TiNb2Pt4Al (R-3m), on the lattice of TiNb2Ru4Al by WC → density of states N(E) averaged over approximately EF ± 0.2 eV 0.724 states/eV per atom
orthorhombic Ti2NbN3 (titanium niobium nitride) (Immm), biaxial ε∥ = -3%, (010) plane by WC → density of states N(E) averaged over approximately EF ± 0.2 eV 0.420 states/eV per atom
ω-Ti, applied [11-20]–[1-100] shear of +2.4% by r²SCAN+rVV10 → density of states N(E) averaged over approximately EF ± 0.2 eV 0.837 states/eV per atom, average Fermi velocity 2.172 10⁵ m/s
rhombohedral BaIrGa2 intermetallic (R-3m) by r2SCAN → density of states N(E) averaged over approximately EF ± 0.2 eV 0.644 states/eV per atom, average Fermi velocity 5.275 10⁵ m/s, structural energy difference relative to the Cmcm form 12.85 meV/atom
trigonal Eu2In6Cd intermetallic (P-3m1) by WC → density of states N(E) averaged over approximately EF ± 0.2 eV 0.878 states/eV per atom, spin polarization around the Fermi energy 48.05 %, maximum site-projected spin moment 6.763 Bohr magnetons
ζ′-Au5Sn, applied [0001]–[1-100] shear of +1.5% by MS-PBEl → density of states N(E) averaged over approximately EF ± 0.2 eV 0.265 states/eV per atom, τ 0.525 GPa
trigonal CoNiCuAl2 intermetallic (P3m1) by LDA → density of states N(E) averaged over approximately EF ± 0.2 eV 0.559 states/eV per atom
tetragonal CoCuAl2 intermetallic (P4/mmm) by LDA → density of states N(E) averaged over approximately EF ± 0.2 eV 0.520 states/eV per atom, average Fermi velocity 4.374 10⁵ m/s, maximum site-projected spin moment 0.079 Bohr magnetons
Fe2Co3Ga (C2/m) by PBEsol+SOC → density of states N(E) averaged over approximately EF ± 0.2 eV 0.775 states/eV per atom, maximum site-projected spin moment 2.497 Bohr magnetons, largest single-atom μ_orb (magnitude) 0.071 Bohr magnetons
Bi2Te3-type In2Te3 (R-3m) by PBEsol+D3(BJ) → density of states N(E) averaged over approximately EF ± 0.2 eV 0.307 states/eV per atom
orthorhombic FeCo intermetallic (Pnma), with the lattice vectors of TiCo by PBEsol → density of states N(E) averaged over approximately EF ± 0.2 eV 0.913 states/eV per atom, spin polarization around the Fermi energy -61.07 %, maximum site-projected spin moment 2.825 Bohr magnetons; vs experiment: unstrained FeCo (Pm-3m): ordered moment = 2.9 μB (for Fe, ordered alloy, neutron diffraction and magnetometer)
tetragonal Al4Ni3Ag intermetallic (P-4m2) by SCAN+rVV10 → density of states N(E) averaged over approximately EF ± 0.2 eV 0.331 states/eV per atom
trigonal CHf2N3Zr2 (P3m1) by PBEsol → density of states N(E) averaged over approximately EF ± 0.2 eV 0.258 states/eV per atom
monoclinic La4CoAg2 intermetallic (C2/m), at 6 GPa by HSE06 → density of states N(E) averaged over approximately EF ± 0.2 eV 0.682 states/eV per atom
BaLuCuNiO5 (P4mm) by PBEsol+SOC → density of states N(E) averaged over approximately EF ± 0.2 eV 0.410 states/eV per atom
cubic CeN (cerium nitride) (Fm-3m), biaxial ε∥ = -0.5%, (111) plane by LAK → density of states N(E) averaged over approximately EF ± 0.2 eV 1.207 states/eV per atom, average Fermi velocity 2.153 10⁵ m/s, strain energy per atom 0.752 meV/atom, average in-plane normal stress (+ tensile, − compressive) -1.399 GPa
monoclinic Hf2InTe4 (hafnium indium telluride) (P2/m) by SCAN+rVV10 → density of states N(E) averaged over approximately EF ± 0.2 eV 0.393 states/eV per atom
tetragonal CoAu5 intermetallic (P4/mmm) by r²SCAN+rVV10 → density of states N(E) averaged over approximately EF ± 0.2 eV 0.347 states/eV per atom, spin polarization around the Fermi energy -30.40 %, maximum site-projected spin moment 2.117 Bohr magnetons
1T-NbSe2 (P-3m1), -1.2% uniaxial strain along [11-20] by mBEEF → density of states N(E) averaged over approximately EF ± 0.2 eV 0.577 states/eV per atom, average Fermi velocity 4.696 10⁵ m/s
orthorhombic Ta3Mo5 intermetallic (Imm2), biaxial ε∥ = -1%, (100) plane by r2SCAN → density of states N(E) averaged over approximately EF ± 0.2 eV 0.466 states/eV per atom, strain energy per atom 5.348 meV/atom, average in-plane normal stress (+ tensile, − compressive) -5.146 GPa
Co2MnNi6 (C2/m) by PBEsol → density of states N(E) averaged over approximately EF ± 0.2 eV 1.243 states/eV per atom, spin polarization around the Fermi energy -45.89 %, maximum site-projected spin moment 2.892 Bohr magnetons
Li4RhAg3 (R-3m) by LDA → density of states N(E) averaged over approximately EF ± 0.2 eV 0.295 states/eV per atom
trigonal CGe2Sn (P3m1) by vdW-DF2 → density of states N(E) averaged over approximately EF ± 0.2 eV 0.316 states/eV per atom
Z-phase CrNNb, biaxial ε∥ = -0.8%, (100) plane by SOGGA → density of states N(E) averaged over approximately EF ± 0.2 eV 0.377 states/eV per atom, strain energy per atom 2.575 meV/atom, average in-plane normal stress (+ tensile, − compressive) -4.588 GPa
rhombohedral Nb4W2AgCu intermetallic (R-3m) by HSE06 → density of states N(E) averaged over approximately EF ± 0.2 eV 0.637 states/eV per atom
hexagonal Zr6ZnBi2 intermetallic (P-62m) by HSE06 → density of states N(E) averaged over approximately EF ± 0.2 eV 0.384 states/eV per atom, shear modulus (VRH average) 62.99 GPa, isotropic Young's modulus in the Voigt–Reuss–Hill (VRH) scheme 158.8 GPa, elastic stiffness constant C11 200.8 GPa, elastic stiffness constant C12 76.63 GPa, elastic stiffness constant C13 74.02 GPa
rhombohedral PtCo3Ni intermetallic (R3m), +0.75% [010] uniaxial strain by HSE06 → density of states N(E) averaged over approximately EF ± 0.2 eV 0.300 states/eV per atom, spin polarization around the Fermi energy -15.25 %, maximum site-projected spin moment 2.244 Bohr magnetons, strain energy per atom -1.573 meV/atom, σ_uniaxial (tensile > 0) -0.576 GPa
hexagonal W2Cu intermetallic (P6_3/mmc), with the lattice vectors of V2Cu by optB86b-vdW → density of states N(E) averaged over approximately EF ± 0.2 eV 0.493 states/eV per atom
cubic RuSn2 intermetallic (Fm-3m) by PBEsol+SOC → density of states N(E) averaged over approximately EF ± 0.2 eV 0.834 states/eV per atom, average Fermi velocity 4.749 10⁵ m/s
hexagonal CaLa2Zn6 intermetallic (P6/mmm), +0.75% [0001] uniaxial strain by r2SCAN → density of states N(E) averaged over approximately EF ± 0.2 eV 0.709 states/eV per atom, strain energy per atom 0.149 meV/atom, σ_uniaxial (tensile > 0) 0.338 GPa
B20 AlPt, +0.5% [110] uniaxial strain by PBEsol → density of states N(E) averaged over approximately EF ± 0.2 eV 0.203 states/eV per atom, strain energy per atom 0.242 meV/atom, σ_uniaxial (tensile > 0) 1.046 GPa
trigonal Ti2PdNi3Al2 intermetallic (P3m1), +2% [1-100] uniaxial strain by HSE06 → density of states N(E) averaged over approximately EF ± 0.2 eV 0.497 states/eV per atom